Simulation summary

Formula	Symmetry	Case	Method	Remark	Result
P21/c Hf<sub>0.5</sub>Zr<sub>0.5</sub>O<sub>2</sub> with 6.25% of the cations replaced by Te	-	fully relaxed, single Hf<sub>15</sub>Zr<sub>15</sub>Te<sub>2</sub>O<sub>64</sub> SQS	r2SCAN	-	mean static permittivity (at fixed strain) 19.9; lowest principal static permittivity (at fixed strain) 16.9; middle principal static permittivity (at fixed strain) 21.0; highest principal static permittivity (at fixed strain) 21.7
TaC	Fm-3m	O trapped at a vacancy of Ta, O next to 5 Ta, host C displaced off the lattice sites, including the vacancy's formation, O taken from O2 gas, removed Ta referred to the pure element	r2SCAN	not checked against measurements	solution energy (without zero-point energy) 2.54 eV; solution energy (with zero-point energy) 2.55 eV
an antiparallel bilayer of ZrS2 on GaSe in AbbA BaC stacking	-	sites lettered from the bottom, anions in capitals, strained to a common lattice	r2SCAN+rVV10	not checked against measurements	valence band maximum relative to the vacuum above (at 0.17 of the way from Γ to K) -6.078 eV; share of the valence band maximum on layer 1 from the bottom 91 %; share of the valence band maximum on layer 2 from the bottom 9 %; conduction band minimum relative to the vacuum above (at M) -5.241 eV; share of the conduction band minimum on layer 1 from the bottom 1 %; share of the conduction band minimum on layer 2 from the bottom 99 %
SiCl<sub>2</sub>/fluorinated m-HfO<sub>2</sub>(-111) (18.3 F nm⁻²)	-	non-dissociative adsorption, θ = 0.76 nm⁻²	r2SCAN+rVV10	the surface is metastable, as it has a lower form	shortest bond from adsorbate Si to surface F 2.04 Å; largest change in Si-Cl bond length on adsorption 0.100 Å
the reaction CH3C(CH2)CH3* → CH3C(CH)CH3* + H* on Al/Co-terminated CoAl(110)	-	-	rev-vdW-DF2	this method missed its lab check	activation barrier from the adsorbed reactant 0.34 eV; energy of the transition state relative to the gas-phase reactant -0.88 eV
hydrolytic cleavage of the germanium–silicon bond of the SiGe model compound Ge(OH)<sub>2</sub>F-SiH<sub>3</sub> by H2O in an aqueous medium	-	in neat water with 3 additional explicit waters, associative route	PBE0-D3(BJ)/SMD//B3LYP-D4	this method missed its lab check; ωB97M-V's barriers for Ge and SiGe are far above those from measured etch rates	Gibbs energy barrier at 25 °C (largest rise from the reactants or any minimum reached first) 173.5 kJ/mol; log10 of the Eyring rate per bond in s⁻¹ (25 °C, in pure water) -17.6
the gas-phase reaction In(triaz)3 → In(triaz)2 + triaz	-	triaz: 1,3-diisopropyltriazenido	a collision-limit estimate on PBE0-D3(BJ)	not checked against measurements	log10 of an upper bound on the high-pressure rate constant in s⁻¹ (200 °C) -11.7; log10 of an upper bound on the high-pressure rate constant in s⁻¹ (300 °C) -5.6; log10 of an upper bound on the high-pressure rate constant in s⁻¹ (400 °C) -1.2
dissociative electron capture by gaseous CrOCl to give CrCl + O⁻	-	-	PBE0-D3(BJ)//ωB97X-D3(BJ)	not checked against measurements	thermochemical threshold energy at 0 K 3.25 eV
N dopant at the O site of amorphous In-Zn-O with cation ratio In:Zn = 1:5	-	O site with initial bond lengths O–Zn 2.02, 2.04, 2.05 Å and O–In 2.30 Å, Fermi level at the CBM, chemical potentials from ½N<sub>2</sub> and ½O<sub>2</sub>	HSE06	a learned potential made the glass; not checked against measurements, and a related check on crystals missed; one site in one model	formation energy (charge +1) 4.88 eV; formation energy (charge -1) 3.80 eV
Pt<sub>13</sub>In<sub>9</sub>	C2/m, no. 12	relaxed using the r2SCAN functional, b the shortest axis and a the longest	HSE06 + Boltzmann transport with a constant mean free path	not checked against measurements	transverse orbital magnetoresistance Δρ/ρ (averaged over three axes, with field times mean free path at 100 T nm) 3.8 %; transverse orbital magnetoresistance Δρ/ρ (averaged over three axes, with field times mean free path at 1000 T nm) 82 %; longitudinal orbital magnetoresistance Δρ/ρ (averaged over three axes, with field times mean free path at 100 T nm) 2.0 %; longitudinal orbital magnetoresistance Δρ/ρ (averaged over three axes, with field times mean free path at 1000 T nm) 28 %
bare RuAl(110)	-	C atom (in C4H4S; bonded to H and C, and to Al and 2 Ru of the surface) of reacted thiophene (rearranged), coverage 1.00 per nm²	RPBE ΔSCF on r2SCAN+rVV10 geometries	its lab check passed, but had no case like this; other products may be lower	core-level C 1s binding energy (from the Fermi level, calibrated to one measured line) 283.69 eV
α-quartz GeO<sub>2</sub>	-	N substitutional on O, charge 0, spin 1/2, about C1 symmetry, nucleus: N with 2 Ge at 1.82 to 1.83 Å, part of the defect and with the most spin	r2SCAN on HSE06 geometries	the sign means little, as η is near 1	quadrupole coupling eQVzz/h of ¹⁴N 4.30 MHz
InGaZnO<sub>4</sub> (amorphous, low density, 5.53 g/cm³)	-	O atom (bonded to 1 In, 1 Ga and 1 Zn; 2.99 Å from the defect) at interstitial H (charge +1; as a hydroxyl; nearest metals In at 2.6 Å, Zn at 2.7 Å, In at 2.8 Å, Ga at 3.0 Å and In at 3.1 Å)	LAK on r2SCAN geometries	such values missed their lab check; a learned potential made the glass	quadrupole coupling C_Q of ¹⁷O 4.75 MHz
Pt	Fm-3m, no. 225	Ag solute substituting for Pt at the 60° dislocation with Burgers vector 1/2⟨110⟩, b = 1/2⟨110⟩, ξ ∥ ⟨110⟩, (111) glide plane, defect repeated periodically every 8.3 Å along the line	PBEsol	-	distance from Ag to its nearest atom (in the bulk) 2.77 Å; Löwdin charge of Ag (in the bulk) 0.44 e
single N-for-O substitution in an amorphous oxide with cation composition In:Ga:Zn = 1:3:2	-	O site, original bond lengths Ga–O 1.84 Å, Zn–O 1.98 Å, Ga–O 2.01 Å, Zn–O 2.16 Å	HSE06 (relaxed in HSE06)	a learned potential made the glass; not checked against measurements, and a related check on crystals missed; one site in one model	reaction energy of filling the O vacancy (negative if favourable) (from ½N2, charge 0 when empty and -1 when filled, Fermi level at the conduction band minimum) -0.57 eV; reaction energy of filling the O vacancy (negative if favourable) (from ½N2, charge +2 when empty and -1 when filled, Fermi level at the conduction band minimum) -0.78 eV
hydroxylated m-ZrO<sub>2</sub>(-111) slab carrying 4.5 bridging OH per nm²	-	reaction C3H9OSi* + H2O → C3H10OSi + OH* at a full inhibitor layer of (dimethylamino)trimethylsilane (bound by SiMe3(NMe2) + H* → SiC3H9* + C2H7N; 3.0 per nm²), at a gas pressure of 10 Pa, in a 1.33 nm² simulation cell	transition-state theory on optB88-vdW//r2SCAN+rVV10	r2SCAN+rVV10 missed its lab check on layers' densities and losses; a higher saddle may lie on the way	Arrhenius activation energy of the reaction from the adsorbed state (250 °C) 0.80 eV; log10 of the rate constant of the reaction from the adsorbed state in s⁻¹ (250 °C) 4.5; log10 of the reverse rate constant in s⁻¹ (250 °C) 11.6; log10 of the reaction probability per collision (250 °C) -5.9
gas-phase reaction GaMe2(NEtMe) → GaMe2(NHMe) + C2H4	-	-	CCSD(T)//PBE0-D3(BJ)	not checked against measurements	activation enthalpy at 298 K (one step) 285.1 kJ/mol
bare TiN (100) substrate	-	C atom (bonded to 3 F and C; one of 2 alike) of intact adsorbed hexafluoroacetylacetone (enol), adsorbate coverage of 0.86 per nm²	RPBE ΔSCF on r2SCAN+rVV10 geometries	not checked against measurements; at best metastable, as a reacted form is lower	core-level C 1s binding-energy shift (relative to C bonded to 3 F and C in gaseous Hhfac, 1.34, 1.34, 1.34 and 1.52 Å from its heavy neighbours, after adding the adsorbate-free surface's work function) -4.22 eV
the gas-phase reaction CoCp(CO) + SiH3NHSiH3 → CoH(N(SiH3)2)Cp(CO)	-	second reactant: a molecular model of an imide bridge; surface modeled: silicon nitride	ωB97M-V//ωB97X-D3(BJ)	not checked against measurements	activation enthalpy at 298 K (from separated reactants, singlet path) 79.6 kJ/mol
dissociation of adsorbed Co(CH<sub>2</sub>CHCH<sub>2</sub>) into Co(CH<sub>2</sub>CHCH)* and H* on Si-terminated CoSi<sub>2</sub>(111)	-	-	r2SCAN+rVV10//rev-vdW-DF2	the same calculation in rev-vdW-DF2 missed its lab check	activation barrier from the adsorbed reactant 1.18 eV
bare amorphous Al2O3	-	MoOCl4 adsorbed, 1.11 nm² cell	HSE06-D3(BJ)//r2SCAN+rVV10	not checked against measurements; one patch of a glass that a learned potential made; the adsorbed molecule has a nearly broken bond	molecular adsorption energy (negative if bound) -2.47 eV
gas-phase dissociation Al(tBu) → Al + tBu	-	-	PBE0-D3(BJ)//ωB97X-D3(BJ)	not checked against measurements	bond dissociation energy at 0 K 2.29 eV
Cu (fcc) sigma-3 (111)[1-10] symmetric tilt grain boundary containing H	-	A = 0.66 nm² per solute	r2SCAN	not checked against measurements	free-surface segregation energy from an interstitial site in bulk Cu (negative if bound) (solute at its most stable site on either fracture surface) -0.76 eV
protolytic elimination of H<sub>2</sub> from GeH<sub>4</sub> + N<sub>2</sub>H<sub>4</sub> to form GeH<sub>3</sub>NHNH<sub>2</sub> in the gas phase	-	-	ωB97X-D3(BJ)	-	Ge-H distance (reacting bond in the first reactant) 1.53 Å; Ge-H Mayer bond order (reacting bond in the first reactant) 0.96; Hirshfeld charge on the Ge in the first reactant 0.24 e; H-N distance (reacting bond in the second reactant) 1.02 Å; H-N Mayer bond order (reacting bond in the second reactant) 0.99